Simulation summary

1. monoclinic HfO2 (P21/c), Al on Hf's site next to interstitial H, in its lowest form at each charge: HSE06 hybrid DFT (remark: not checked against measurements) change in defect formation energy at -1.5% volumetric strain under hydrostatic deformation, charge state -2, Fermi level at the VBM 2 meV, change in defect formation energy at +1.5% volumetric strain under hydrostatic deformation, charge state -2, Fermi level at the VBM 33 meV, E_form(ε_biax = -2%) − E_form(ε_biax = 0), (001) plane, q = -2, EF = EV -128 meV, E_form(ε_biax = +2%) − E_form(ε_biax = 0), (001) plane, q = -2, EF = EV 50 meV, formation energy relative to the unstrained crystal at -1% strain under [100] uniaxial stress, charge -2, Fermi energy at the valence band edge 82 meV, formation energy relative to the unstrained crystal at +1% strain under [100] uniaxial stress, charge -2, Fermi energy at the valence band edge -71 meV
2. 4H-silicon carbide (P63mc), B_C-P_C complex, in its lowest form at each charge: HSE06 hybrid DFT (remark: not checked against measurements) ΔE^f (q = 0, hydrostatic, ΔV/V0 = -1.5%) 365 meV, ΔE^f (q = 0, hydrostatic, ΔV/V0 = +1.5%) -357 meV, strain-induced shift in formation energy under -2% in-plane biaxial strain on (001), charge state q = 0 904 meV, strain-induced shift in formation energy under +2% in-plane biaxial strain on (001), charge state q = 0 -858 meV, strain-induced shift in formation energy for the lowest-energy defect orientation, uniaxial stress along [100], -1% strain, q = 0 173 meV, strain-induced shift in formation energy for the lowest-energy defect orientation, uniaxial stress along [100], +1% strain, q = 0 -177 meV
3. BN (F-43m), Zn on B's site, in its lowest form at each charge: HSE06 hybrid DFT (remark: not checked against measurements) change in defect formation energy at -1.5% volumetric strain under hydrostatic deformation, charge state -1, Fermi level at the VBM 381 meV, change in defect formation energy at +1.5% volumetric strain under hydrostatic deformation, charge state -1, Fermi level at the VBM -372 meV, E_f(ε) − E_f(0) for charge state q = -1 with EF at the VBM, biaxial strain ε = -2% in the (001) plane, most favorable orientation 678 meV, E_f(ε) − E_f(0) for charge state q = -1 with EF at the VBM, biaxial strain ε = +2% in the (001) plane, most favorable orientation -962 meV, formation enthalpy change of the defect in charge state -1 with uniaxial loading along [110] to -1% strain, preferred orientation, Fermi energy at the valence-band edge 143 meV, formation enthalpy change of the defect in charge state -1 with uniaxial loading along [110] to +1% strain, preferred orientation, Fermi energy at the valence-band edge -245 meV
4. face-centered cubic rhodium, point defect P_Rh: GGA-PBEsol (remark: this method missed its lab check) formation energy relative to the unstrained crystal at -1.5% hydrostatic volume strain -51 meV, formation energy relative to the unstrained crystal at +1.5% hydrostatic volume strain 45 meV, strain-induced change in formation energy, (111) biaxial strain of -2% -146 meV, strain-induced change in formation energy, (111) biaxial strain of +2% 37 meV, formation energy relative to the unstrained crystal at -1% strain under [100] uniaxial stress -22 meV, formation energy relative to the unstrained crystal at +1% strain under [100] uniaxial stress 3 meV
5. zinc-blende SiGe (F-43m), B_Si-V_Si complex, an ordered alloy, in its lowest form at each charge: HSE06 hybrid DFT (remark: the spin is unsure; not checked against measurements) change in defect formation energy at -1.5% volumetric strain under hydrostatic deformation, charge state -1, Fermi level at the VBM -215 meV, change in defect formation energy at +1.5% volumetric strain under hydrostatic deformation, charge state -1, Fermi level at the VBM 189 meV, E_f(ε) − E_f(0) for charge state q = -1 with EF at the VBM, biaxial strain ε = -2% in the (001) plane, most favorable orientation -565 meV, E_f(ε) − E_f(0) for charge state q = -1 with EF at the VBM, biaxial strain ε = +2% in the (001) plane, most favorable orientation 58 meV, formation enthalpy change of the defect in charge state -1 with uniaxial loading along [110] to -1% strain, preferred orientation, Fermi energy at the valence-band edge -178 meV, formation enthalpy change of the defect in charge state -1 with uniaxial loading along [110] to +1% strain, preferred orientation, Fermi energy at the valence-band edge 19 meV
6. silicon-I, Zn_Si-O_i complex, in its lowest form at each charge: HSE06 hybrid DFT ΔE^f (q = 0, hydrostatic, ΔV/V0 = -1.5%) 61 meV, ΔE^f (q = 0, hydrostatic, ΔV/V0 = +1.5%) -61 meV, formation energy shift for q = 0 under -2% in-plane biaxial strain on (001), energetically preferred orientation -194 meV, formation energy shift for q = 0 under +2% in-plane biaxial strain on (001), energetically preferred orientation -257 meV, strain-induced shift in formation energy for the lowest-energy defect orientation, uniaxial stress along [110], -1% strain, q = 0 -162 meV, strain-induced shift in formation energy for the lowest-energy defect orientation, uniaxial stress along [110], +1% strain, q = 0 -76 meV
7. wurtzite gallium nitride, Li_Ga-F_i complex, in its lowest form at each charge: HSE06 hybrid DFT (remark: not checked against measurements) change in defect formation energy at -1.5% volumetric strain under hydrostatic deformation, charge state -1, Fermi level at the VBM 170 meV, change in defect formation energy at +1.5% volumetric strain under hydrostatic deformation, charge state -1, Fermi level at the VBM -172 meV, E_form(ε_biax = -2%) − E_form(ε_biax = 0), (001) plane, q = -1, EF = EV 46 meV, E_form(ε_biax = +2%) − E_form(ε_biax = 0), (001) plane, q = -1, EF = EV -274 meV, formation enthalpy change of the defect in charge state -1 with uniaxial loading along [100] to -1% strain, preferred orientation, Fermi energy at the valence-band edge -35 meV, formation enthalpy change of the defect in charge state -1 with uniaxial loading along [100] to +1% strain, preferred orientation, Fermi energy at the valence-band edge -62 meV
8. alpha-Al2O3 (R-3c), N on O's site, in its lowest form at each charge: HSE06 hybrid DFT (remark: not checked against measurements) change in defect formation energy at -1.5% volumetric strain under hydrostatic deformation, charge state -1, Fermi level at the VBM 78 meV, change in defect formation energy at +1.5% volumetric strain under hydrostatic deformation, charge state -1, Fermi level at the VBM -78 meV, E_form(ε_biax = -2%) − E_form(ε_biax = 0), (001) plane, q = -1, EF = EV 122 meV, E_form(ε_biax = +2%) − E_form(ε_biax = 0), (001) plane, q = -1, EF = EV -331 meV, formation enthalpy change of the defect in charge state -1 with uniaxial loading along [100] to -1% strain, preferred orientation, Fermi energy at the valence-band edge 9 meV, formation enthalpy change of the defect in charge state -1 with uniaxial loading along [100] to +1% strain, preferred orientation, Fermi energy at the valence-band edge -66 meV